BaMn15S16 in Cm, #8 by DFT-r2SCAN => ΔEf -1.17 eV per atom
Rh2SbTe in P-6m2, #187 by r²SCAN+rVV10 => ΔEf -0.43 eV per atom
Ca11ZrC24 in P-1 by DFT-r2SCAN => ΔEf -0.13 eV per atom
Ge6Si11 in R-3m, #166 by DFT-HSE06 => ΔEf 0.06 eV per atom